{"formula": "C4O2Ti9", "sg": "P-3c1", "xc": "r2SCAN meta-GGA", "average partial charge on titanium by Bader partitioning [e]": 1.31, "average partial charge on carbon by Bader partitioning [e]": -2.20, "average partial charge on oxygen by Bader partitioning [e]": -1.49}
{"formula": "AsHgKSe3", "sg": "P21/m", "xc": "r²SCAN+rVV10", "average partial charge on potassium by Bader partitioning [e]": 0.82, "average partial charge on mercury by Bader partitioning [e]": 0.35, "average partial charge on arsenic by Bader partitioning [e]": 0.65, "average partial charge on selenium by Bader partitioning [e]": -0.61}